{"formula": "trigonal Zr₂N₂Se", "sg": "P3̄m1, trigonal", "xc": "r2SCAN shifted to the HSE06 gap", "n⊥c (λ = 589 nm)": 3.14, "RI at 589 nm (along c)": 3.21}
{"formula": "orthorhombic NiBaGe₃", "sg": "Cmcm, orthorhombic", "xc": "r2SCAN meta-GGA", "PDOS(EF) of barium 5d orbitals per eV per atom of Ba": 0.21, "PDOS(EF) of nickel 3d orbitals per eV per atom of Ni": 0.53, "PDOS(EF) of germanium 4s orbitals per eV per atom of Ge": 0.047, "PDOS(EF) of germanium 4p orbitals per eV per atom of Ge": 0.36}
{"formula": "orthorhombic Al₉Au₄Y₁₁", "sg": "Cmmm, orthorhombic", "xc": "r2SCAN meta-GGA", "formation enthalpy [eV atom⁻¹]": -0.6}
{"formula": "hexagonal SnMnSc", "sg": "P6̄2m, hexagonal", "xc": "r2SCAN meta-GGA", "formation enthalpy [eV atom⁻¹]": -0.5}